Computed values

Calculations on the reaction O-H* + HfCl4 → O-HfCl3* + HCl at a full inhibitor layer of butyl(dimethylamino)dimethylsilane (bound by SiMe2(nBu)(NMe2) + H* → SiC6H15* + C2H7N; 2.5 per nm²), less one molecule per cell, on amorphous HfO2 with 6.7×10¹⁴ OH/cm² (1.19 nm² cell, gas at 10 Pa) with transition-state theory on HSE06-D3(BJ)//r2SCAN+rVV10 (remark: not checked against measurements; one patch of a glass that a learned potential made; with estimated vibrations) yield an Arrhenius activation energy Ea with the adsorbed state as initial state, T = 250 °C of 1.07 eV, a base-10 logarithm of the unimolecular rate constant from the adsorbed state in s⁻¹ at 250 °C of 2.8, a log kb (base 10, backward reaction, s⁻¹) at 250 °C of 10.6 and a log10 of the reaction probability per surface collision at 250 °C of 0.0.